Computed values

With DFT-PBEsol, we obtain for a film, in (001) orientation, of nickel monosilicide (film thickness ~8 Å) a length of lattice vector a of 3.376 Å, a b of 5.082 Å, a mean NN distance of 2.251 Å and a thickness t measured between outermost atomic centres of 6.711 Å. With DFT-PBEsol, we obtain for Mg2MnPd3 (space group P-3m1) (remark: not the ground state) a length of lattice vector a of 4.401 Å, a unit cell dimension c of 10.78 Å, a volumetric mass density of 7.767 g/cm^3, a mean NN distance of 2.671 Å and a shortest interatomic distance d_min of 2.657 Å. With rVV10, we obtain for I incorporated on the Se sublattice (ISe) (site 4 of 4) in SnPtSe4 (space group P-3m1) (1 in every 24 substituted) a length of lattice vector a of 3.891 Å, a unit cell dimension c of 22.68 Å, an average bond length at the dopant site (3 nearest neighbors) of 3.137 Å and a per-atom volume change ΔV/V0 of 2.383 %. Calculations on O incorporated on the N sublattice (ON) (next to 3 Al and 3 In) in Sc2InAlN4 (space group R3m) (1 in every 16 substituted) with DFT-r2SCAN yield a length of lattice vector a of 3.133 Å, a unit cell dimension c of 30.81 Å, an average bond length at the dopant site (6 nearest neighbors) of 2.275 Å and a per-atom volume change ΔV/V0 of -0.061 %. Calculations on Te incorporated on the As sublattice (TeAs) (site 4 of 4) in AlB3As4 (space group R3m) (1 in every 16 substituted) with DFT-r2SCAN yield a length of lattice vector a of 3.546 Å, a unit cell dimension c of 35.59 Å, an average bond length at the dopant site (3 nearest neighbors) of 2.322 Å and a per-atom volume change ΔV/V0 of 1.968 %. With DFT-PBEsol, we obtain for Zr substituting for Nb in NbRuCo4 (space group F-43m) (1 in 4) a length of lattice vector a of 6.616 Å, an average bond length at the dopant site (16 nearest neighbors) of 2.805 Å and a per-atom volume change ΔV/V0 of 1.121 %. Calculations on Zn2InSiAs4 (space group Fmm2) with DFT-r2SCAN yield a length of lattice vector a of 8.050 Å, a b of 8.055 Å, a unit cell dimension c of 11.45 Å, a volumetric mass density of 5.130 g/cm^3, a mean NN distance of 2.420 Å and an average distance from In to its 4 nearest neighbors of 2.627 Å. With DFT-r2SCAN, we obtain for As incorporated on the C sublattice (AsC) (site 2 of 2) in 4H-carborundum (with 25% arsenic) a length of lattice vector a of 3.163 Å, a unit cell dimension c of 11.28 Å, an average bond length at the dopant site (4 nearest neighbors) of 2.330 Å and a per-atom volume change ΔV/V0 of 18.25 %. With DFT-r2SCAN, we obtain for Ta incorporated on the Nb sublattice (TaNb) in lithium hexachloroniobate (space group R-3) (1 in every 4 substituted) a length of lattice vector a of 6.234 Å, a unit cell dimension c of 16.96 Å, an average bond length at the dopant site (6 nearest neighbors) of 2.359 Å and a per-atom volume change ΔV/V0 of 0.079 %. With DFT-r2SCAN, we obtain for S incorporated on the Cl sublattice (SCl) (site 2 of 2) in rubidium chloride (space group R3m) (with 7.14% sulfur) a length of lattice vector a of 4.596 Å, a unit cell dimension c of 23.86 Å, an average bond length at the dopant site (6 nearest neighbors) of 3.362 Å and a per-atom volume change ΔV/V0 of 0.756 %. With DFT-r2SCAN, we obtain for B3AlSb3As (space group Pmm2) a length of lattice vector a of 3.770 Å, a b of 3.785 Å, a unit cell dimension c of 10.91 Å, a volumetric mass density of 5.326 g/cm^3, a mean NN distance of 2.285 Å and an average distance from Al to its 4 nearest neighbors of 2.501 Å. With DFT-r2SCAN, we obtain for Ir incorporated on the Co sublattice (IrCo) in cobalt distannide (space group I4/mcm) (1 in every 8 substituted) a length of lattice vector a of 6.333 Å, a unit cell dimension c of 5.464 Å, an average bond length at the dopant site (10 nearest neighbors) of 2.776 Å and a per-atom volume change ΔV/V0 of 1.390 %. Calculations on IrCoGe2 (space group Fm-3m) with DFT-r2SCAN yield a length of lattice vector a of 6.028 Å, a volumetric mass density of 12.02 g/cm^3, a mean NN distance of 2.610 Å and a shortest interatomic distance d_min of 2.610 Å. Calculations on Cd incorporated on the Ga sublattice (CdGa) in chalcopyrite copper gallium ditelluride (space group I-42d) (1 in every 10 substituted) with DFT-r2SCAN yield a length of lattice vector a of 6.044 Å, a unit cell dimension c of 12.06 Å, an average bond length at the dopant site (4 nearest neighbors) of 2.790 Å and a per-atom volume change ΔV/V0 of 0.780 %. Calculations on Ca incorporated on the Pt sublattice (CaPt) (site 3 of 3) in platinum monosulfide (space group P42/m) (with 3.12% calcium) with DFT-HSE06 yield a length of lattice vector a of 6.459 Å, a unit cell dimension c of 6.637 Å, an average bond length at the dopant site (4 nearest neighbors) of 2.637 Å and a per-atom volume change ΔV/V0 of 1.448 %. With DFT-r2SCAN, we obtain for Mn2Pd7Sn3 (space group I4/mmm) a length of lattice vector a of 4.427 Å and a unit cell dimension c of 19.87 Å. Calculations on Cu incorporated on the Ag sublattice (CuAg) in RhAgF6 (space group R-3) (1 in every 4 substituted) with DFT-r2SCAN yield a length of lattice vector a of 4.992 Å, a unit cell dimension c of 14.24 Å, an average bond length at the dopant site (6 nearest neighbors) of 1.996 Å and a per-atom volume change ΔV/V0 of -3.838 %. With DFT-r2SCAN, we obtain for Ga2Al2B3P7 (space group Cm) a length of lattice vector a of 6.202 Å, a b of 3.581 Å and a unit cell dimension c of 20.95 Å. With DFT-r2SCAN, we obtain for In incorporated on the Al sublattice (InAl) in BaZn2AlSn (space group I4mm) (1 in every 5 substituted) a length of lattice vector a of 4.656 Å, a unit cell dimension c of 11.27 Å, an average bond length at the dopant site (5 nearest neighbors) of 2.821 Å and a per-atom volume change ΔV/V0 of 1.312 %. Calculations on Sn substituting for Al (next to 3 Ag and 9 Al) in AgAl (space group R-3m) (1 in 16) with DFT-r2SCAN yield a length of lattice vector a of 2.955 Å, a unit cell dimension c of 53.38 Å, an average bond length at the dopant site (12 nearest neighbors) of 2.915 Å and a per-atom volume change ΔV/V0 of 1.911 %. Calculations on In incorporated on the Nb sublattice (InNb) in A15 Nb3Te (1 in every 24 substituted) with DFT-r2SCAN yield a length of lattice vector a of 5.295 Å, an average bond length at the dopant site (14 nearest neighbors) of 3.122 Å and a per-atom volume change ΔV/V0 of 1.525 %. Calculations on Mg substituting for Pt in CoPt3 (space group Pm-3m) (1 in 24) with DFT-r2SCAN yield a length of lattice vector a of 3.870 Å, an average bond length at the dopant site (12 nearest neighbors) of 2.733 Å and a per-atom volume change ΔV/V0 of 0.043 %. With DFT-r2SCAN, we obtain for Hf12Zn11CoN4 (space group R3m) a length of lattice vector a of 8.432 Å and a unit cell dimension c of 20.58 Å. Calculations on Sn incorporated on the Hf sublattice (SnHf) in Hf2TiCN2 (space group P-3m1) (1 in every 8 substituted) with DFT-r2SCAN yield a length of lattice vector a of 3.178 Å, a unit cell dimension c of 7.732 Å, an average bond length at the dopant site (6 nearest neighbors) of 2.274 Å and a per-atom volume change ΔV/V0 of 0.704 %.